## gas-phase reaction ZnMe(StBu) → ZnMe + StBu
PBE0-D3(BJ) results
reactant Zn-S distance to the leaving group: 2.156 Å
total Wiberg-Mayer bond order to the leaving ligand: 0.53
relaxed force constant of the bond that breaks: 207 N/m
Bader charge of the leaving ligand in the reactant: -0.46 e
electronic dissociation energy to frozen fragments: 344 kJ/mol